According to rev-vdW-DF2, the reaction Hf(MeCp)2* → Hf(cyclo[C(CH2)CHCHCHCH])(MeCp)* + H* on Hf/N-terminated HfN(100) (remark: this method puts whole depositions too far uphill; an adsorbate's ring lies on the surface, and has nearly left its metal) has a reaction energy for separately adsorbed reactants and products of -0.86 eV.
According to optB88-vdW//rev-vdW-DF2, the surface reaction SiF2CH3(a) → CH3(a) + SiF2(a) on ZrSi2(021) terminated by Si (cell with c < a < b) (remark: not checked against measurements) has a reaction energy for separately adsorbed reactants and products of -0.09 eV.
At the RPBE//rev-vdW-DF2 level, the reaction C2H5* → C2H4* + H* on Al-terminated D023-ZrAl3(110) (remark: not checked against measurements) shows a reaction energy for separately adsorbed reactants and products of 0.23 eV.
At the HSE06-D3(BJ)//r²SCAN+rVV10 with a ωB97M-V cluster correction level, the etch step (*Si)(*SiH)SiBr2 → the surface without it + SiBr2(g) (SiBr2 leaving; once the site has reacted with 1 HBr) on Si(110) with a monolayer of H (one on each outermost Si atom) (cell area 1.25 nm²) (remark: r2SCAN+rVV10 missed its lab check on desorption) shows an energy change on reaction to the separated products of 1.21 eV and a desorption energy of the gas-phase product of 0.45 eV.
At the optB88-vdW//rev-vdW-DF2 level, the surface reaction IrF_ad → Ir_ad + F_ad on N/Ir(111) (N precoverage 3.9 atoms nm⁻²) (supercell area of 1.03 nm²) (remark: this method puts whole depositions too far uphill) shows a reaction energy for separately adsorbed reactants and products of 1.00 eV.
According to rev-vdW-DF2, the reaction Mo(CH3C(CH2)(CH3)N)((CH3)3CN)(N(CH3)2)2* → Mo((CH3)3CN)(N(CH3)2)2* + CH3C(CH2)(CH3)N* on Mo/N-terminated β-Mo2N(001) (remark: this method puts whole depositions too far uphill) has a reaction energy for separately adsorbed reactants and products of 0.00 eV.
According to rev-vdW-DF2, the elementary step *CHOH → *HCO + *H on tetragonal-phase MoSi2(110) with mixed Mo/Si termination (remark: not checked against measurements) has a reaction energy for separately adsorbed reactants and products of -1.01 eV.
At the RPBE//rev-vdW-DF2 level, the reaction H2* + I* → HI* + H* on Al/Cu-terminated η2-CuAl(001) (axes b < c < a) (remark: not checked against measurements) shows a reaction energy for separately adsorbed reactants and products of 1.43 eV.
At the r²SCAN+rVV10//rev-vdW-DF2 level, the reaction Ni(tmeda)Cl2* → Ni(tmeda)Cl* + Cl* on Ni/Si-terminated NiSi(010) (axes b < a < c) (tmeda: tetramethylethylenediamine) (remark: this method puts whole depositions too far uphill; may be bound too weakly, as this method favours another spin) shows a reaction energy for separately adsorbed reactants and products of -0.81 eV.
According to rev-vdW-DF2, SiHN(CH3)2* dissociation into SiN(CH3)2* + H* on ScSi(010) (Sc/Si termination, c < a < b setting) (remark: not checked against measurements) has a reaction energy for separately adsorbed reactants and products of -0.15 eV.
At the RPBE//rev-vdW-DF2 level, the reaction NH2* + O* → NH* + OH* on Rh(100) (remark: not checked against measurements) shows a reaction energy for separately adsorbed reactants and products of -0.18 eV.
According to RPBE//r²SCAN+rVV10, the reaction PHC(CH3)3* → PH* + H* + CH2C(CH3)2(g) (β-hydride elimination; the group's β H atom goes to a surface P atom that is bonded to its site) at two bonded surface atoms (Ga-PHC(CH3)3 and P-H) on otherwise clean GaP(110) (1.25 nm² cell) (remark: not checked against measurements) has a reaction energy including product desorption of 1.02 eV, an energy of reaction to the adsorbed products (desorption not included) of 1.28 eV and a desorption energy of the gaseous product of -0.26 eV.
At the rev-vdW-DF2//r²SCAN+rVV10 level, the reaction Sb(CH3)3(g) → Sb(CH3)2* + CH3* (dissociative adsorption) at the two atoms of one dimer (bare As and bare As) on bare GaAs(001)-β2(2×4) (top dimer, 2.55 nm² surface cell) (remark: not checked against measurements) shows an overall reaction energy, from the separated reactants to the product of 0.71 eV and a reaction energy for the lowest-energy site found, from separated reactants to product of -0.36 eV.
At the RPBE//rev-vdW-DF2 level, HCHO* dissociation to CH2* and O* on the Ru(0001) surface with 1.9 preadsorbed EtCp ligands per nm² (supercell area of 1.59 nm²) (remark: not checked against measurements) shows a reaction energy for separately adsorbed reactants and products of -0.70 eV.
At the RPBE//rev-vdW-DF2 level, the reaction Si2H6* → 2 SiH3* on Co/Si-terminated CoSi(100) precovered with 3.4 CH2CHCH2 per nm² (1.17 nm² cell) (remark: not checked against measurements; the layer rearranges into a higher form than its reference, and a lower one may exist; an adsorbed state may be short-lived; it may split as it lands) shows a reaction energy for separately adsorbed reactants and products of 0.11 eV.
At the rev-vdW-DF2 level, the bond-breaking step Al(CH3)3Cl* → Al(CH3)2Cl* + CH3* on the Al/Cu-terminated (101) slab of θ-CuAl2 (remark: this method puts whole depositions too far uphill) shows a reaction energy for separately adsorbed reactants and products of -0.73 eV.
At the HSE06-D3(BJ)//r²SCAN+rVV10 level, the reaction O-Zr(C5H5)(NMe2)2* → O-ZrH(C5H5)(NMe2)* + MeN=CH2 (β-hydride elimination; following O-H* + ZrCp(NMe2)3 → O-Zr(C5H5)(NMe2)2* + HNMe2; the grafted Zr is bonded to two O of the surface) on hydroxylated monoclinic ZrO2(-111) with 4.5 bridging OH/nm² (1.33 nm² supercell) (remark: not checked against measurements) shows a reaction energy including product desorption of 1.79 eV, an energy of reaction to the adsorbed products (desorption not included) of 0.90 eV and a desorption energy of the gaseous product of 0.89 eV.
According to optB88-vdW//rev-vdW-DF2, the bond-breaking step CH3OH* → CH3O* + H* on oxygen-precovered molybdenum (110), 10.7 O nm⁻² (supercell area of 1.12 nm²) (remark: not checked against measurements; the layer rearranges into a lower form than its reference; the layer has a lower arrangement that the search missed) has a reaction energy for separately adsorbed reactants and products of -1.26 eV.
At the r²SCAN+rVV10 level, the reaction O-SiH3* + OH → O-SiH2(OH)* + H (ligand's substitution by a radical; following O-H* + SiH3(NiPr2) → O-SiH3* + HNiPr2; the grafted Si is bonded to one O of the surface) on OH-terminated α-cristobalite SiO2(101) with 4.9 OH nm⁻² as single silanols (cell area 1.63 nm²) (remark: not checked against measurements) shows a reaction energy from separated reactants to separated products of -2.02 eV, an energy of reaction with all products still adsorbed, relative to the isolated reactants of -2.12 eV and a desorption energy of the gas-phase product of 0.10 eV.
At the rev-vdW-DF2 level, scission of surface-bound Pt(PF3)2 into surface-bound Pt(PF3) and PF3 on Pt(111) (remark: this method puts whole depositions too far uphill) shows a reaction energy for separately adsorbed reactants and products of -0.08 eV.
At the RPBE//rev-vdW-DF2 level, the reaction SiI3N(CH3)2* → SiI2N(CH3)2* + I* on Si-terminated HfSi(210) (axes b < c < a) (remark: not checked against measurements; an adsorbate has partly split) shows a reaction energy for separately adsorbed reactants and products of -1.20 eV.
According to HSE06-D3(BJ)//r²SCAN+rVV10 with a ωB97M-V cluster correction, the etch step (*C)2(*CH)CH + NF2(g) → (*C)2(*CH)C• + NHF2(g) (NF2• taking H) on (2×1)-reconstructed diamond(100), dimer atoms each terminated by one H (cell area 1.01 nm²) (remark: not checked against measurements; the product is barely a minimum) has a reaction energy ΔE_r (free reactants to adsorbed products, desorption excluded) of 0.99 eV and a desorption energy of the gas-phase product of 0.35 eV.
At the RPBE//r²SCAN+rVV10 level, the etch step (*Si)2SiH2 → the surface without it + SiH2(g) (SiH2 leaving; once the site has reacted with 1 H2) on hydrogen-passivated Si0.5Ge0.5(100)-2×1 surface with a single H bonded to every dimer atom (initial d(Si–H) = 1.49 and 1.49 Å, d(Si–Si) = 2.35 and 2.35 Å at the reacting Si, 2.35 Å bond cleaved, 1.22 nm² supercell) (remark: r2SCAN+rVV10 missed its lab check on desorption; one random arrangement of the alloy) shows an energy change on reaction to the separated products of 3.82 eV.
According to r²SCAN+rVV10//rev-vdW-DF2, the dissociation of adsorbed AlH into adsorbed Al and H on Ni(111) (remark: this method puts whole depositions too far uphill) has a reaction energy for separately adsorbed reactants and products of -0.08 eV.